Computed values

- TlSnS3 in P-1, (10-1) slab: DFT-r2SCAN surface energy 0.23 J/m²
- ZrTi2Ga5 in P4/mbm, (210) slab: r2SCAN+rVV10 surface energy 1.79 J/m²
- Sn4Se4Br in I4/m, (110) slab: RPBE surface energy 0.02 J/m²
- W11Al4 in P-1, (032) slab: DFT-r2SCAN surface energy 2.79 J/m²
- Bi4Te5S in Cm, (20-1) slab: r2SCAN+rVV10 surface energy 0.40 J/m²
- La8OsV7O32 in P1, (-111) slab: DFT-r2SCAN surface energy 0.54 J/m²
- MoGeAs in C2/m, (20-3) slab: DFT-r2SCAN surface energy 1.37 J/m²
- Zr4PdGa in I422, (310) slab: DFT-r2SCAN surface energy 1.82 J/m²
- NbRe in Cmmm, (131) slab: DFT-PBEsol surface energy 3.14 J/m²
- RbCuSe4 in P212121, (012) surface: r2SCAN+rVV10 (remark: may be polar) surface energy 0.34 J/m²
- PaZrCo in P4/mbm, (111) slab, spin-paired calculation: DFT-r2SCAN surface energy 1.83 J/m²
- MoF3 in R-3c, (01-12) slab: r2SCAN+rVV10 (remark: may be polar) surface energy 1.16 J/m²
- ScTiAs in I4/mmm, (001) slab: DFT-r2SCAN surface energy 1.11 J/m²
- Cd15Be8AuO24 in P1, (-111) slab: DFT-r2SCAN (remark: may be polar) surface energy 0.92 J/m²
- MgNiIn in Fddd, (111) surface, no spin: DFT-PBEsol surface energy 1.19 J/m²
- Zr8O2N3 in C2/m, (20-1) slab: DFT-r2SCAN surface energy 1.69 J/m²
- YAu4Zn6 in P-6m2, (11-20) surface: DFT-r2SCAN surface energy 1.02 J/m²
- Pd5Pt3 in R-3m, (11-20) slab: DFT-r2SCAN surface energy 1.89 J/m²
- B2 YIn, (321) slab: DFT-r2SCAN surface energy 1.00 J/m²
- Sr2Ni9Ga in Cmmm, (010) slab: DFT-r2SCAN surface energy 1.38 J/m²
- MnP-type VAs, (210) slab: DFT-r2SCAN surface energy 1.46 J/m²
- tetragonal spinel CuCr2O4, (001) slab: r2SCAN+rVV10 (remark: may be polar) surface energy 1.49 J/m²
- Cu3Ir4O12 in Im-3, (310) slab: DFT-r2SCAN surface energy 1.32 J/m²
- GeMoO4 in I41md, (301) slab: DFT-r2SCAN surface energy 1.09 J/m²